{"formula": "SrV3O7", "sg": "Pmmn", "case": "Bi substituting for vanadium (9-fold site), substituted fraction x = 1/12", "xc": "r²SCAN+rVV10", "net spin magnetisation per cell [μ_B]": 10, "maximum spin magnetic moment on a single atom [μ_B]": 0.774}
{"formula": "HfSn2GeO8", "sg": "P-4m2", "case": "N substituting for O (next to 1 Hf and 2 Sn), substituted fraction x = 1/16", "xc": "PBEsol", "net spin magnetisation per cell [μ_B]": 0.998, "maximum spin magnetic moment on a single atom [μ_B]": 0.552}